## AsGa, complex formed by Si substituting for Ga and a vacant Ga site, charge -1, spin 1/2, about C1 symmetry, nucleus: As with 3 Ga at 2.42 to 2.46 Å, 3.6 Å from the atom with the most spin
HSE06 results
remark: the isotropic part lacks core polarization; in a test radical the isotropic part was over 25% off the all-electron value
Fermi contact hyperfine constant of ⁷⁵As: 201 MHz
⁷⁵As anisotropic HFCC (A∥ − A_iso)/2: 30.8 MHz